At the PBEsol on HSE06 geometries level, technetium incorporated on the aluminum sublattice (Tc_{Al}) in alpha-Al₂O₃ (space group R3̄c) (charge +2, spin 1, about C1 symmetry, nucleus: O with 3 Al at 1.91 to 2.07 Å and 1 Tc at 1.99 Å, 1.99 Å from the atom with the most spin) shows a Fermi contact hyperfine coupling a_iso of ¹⁷O of -0.85 MHz, a uniaxial hyperfine constant b of the oxygen-17 nucleus (A∥ = a + 2b) of -3.51 MHz, a CQ(¹⁷O) of 2.96 MHz and a site spin magnetisation (Voronoi-cell integration) of 0.048 electrons.